Calculated properties

| Formula | System | Method | Remark | Electronic energy change of the reaction, ΔE [eV] | Reaction free energy at 200 °C with each gas at 1 bar [eV] | Reaction free energy at 300 °C with each gas at 1 bar [eV] | Reaction free energy at 400 °C with each gas at 1 bar [eV] |
|---|---|---|---|---|---|---|---|
| reaction Rh(C2H4)2Cp(g) + 15/2 H2(g) → Rh(s) + 2 C2H4(g) + 5 CH4(g) | - | RPBE//rev-vdW-DF2 | this method missed its lab check, putting depositions too far uphill | -6.50 | -5.08 | -5.00 | -4.90 |
| reaction 5/2 Zn(C2H5)2(g) + RuF5(g) → Ru(s) + 5/2 ZnF2(g) + 5/2 C2H4(g) + 5/2 C2H6(g) | - | rev-vdW-DF2 | this method missed its lab check, putting depositions too far uphill | -5.04 | -7.49 | -7.97 | -8.43 |
| reaction 4 IrAl(s) + IrH(PF3)4(g) → 4 AlF3(s) + 2 Ir2P(s) + IrP2(s) + 1/2 H2(g) | - | r2SCAN+rVV10//rev-vdW-DF2 | this method missed its lab check, putting depositions too far uphill | -17.80 | -16.41 | -16.12 | -15.83 |
| reaction Mo(N(CH3)2)4(g) + 4 H2O2(g) → Mo(s) + 8 CO(g) + 16 H2(g) + 2 N2(g) | - | r2SCAN+rVV10//rev-vdW-DF2 | this method missed its lab check, putting depositions too far uphill | 3.78 | -13.18 | -15.94 | -18.73 |
| reaction IrCp(CO)2(g) + 10 HCOOH(g) → Ir(s) + 17 CO(g) + 15/2 H2(g) + 5 H2O(g) | - | r2SCAN+rVV10//rev-vdW-DF2 | this method missed its lab check, putting depositions too far uphill | 18.04 | 3.03 | 0.42 | -2.20 |
| the reaction 2 Al(C2H5)3(g) + 1/2 [RhCl3]2(g) → RhAl(s) + AlCl3(g) + 3 C2H4(g) + 3 C2H6(g) | - | RPBE//rev-vdW-DF2 | this method missed its lab check, putting depositions too far uphill | -6.78 | -9.47 | -10.00 | -10.50 |
| reaction Ru(C2H5)Cp(CO)2(g) → Ru(s) + 11/2 C(s) + CO2(g) + 5/2 CH4(g) | - | optB88-vdW//rev-vdW-DF2 | this method missed its lab check, putting depositions too far uphill | -3.78 | -5.14 | -5.40 | -5.64 |
| reaction Ni(dmap)2(g) + 4 SiH2I2(g) → NiSi2(s) + 2 CH3N(CH3)CH2C(CH3)O(g) + 2 SiI4(g) + 5 H2(g) | dmap: 1-dimethylamino-2-propoxide | RPBE//rev-vdW-DF2 | this method missed its lab check, putting depositions too far uphill | -0.53 | -3.48 | -4.00 | -4.53 |